rev-vdW-DF2 run on (001) AgBaMg surface (Pnma), 13.5 Å thick film finished: density of states N(E) averaged over approximately EF ± 0.2 eV = 0.693 states/eV per atom
DFT-HSE06 run on CoNiSi3Ta (R3m), As substituting for Si (next to 3 Co and 1 Ni), 1 of 12 replaced finished: substitution energy E_sub = 0.8 eV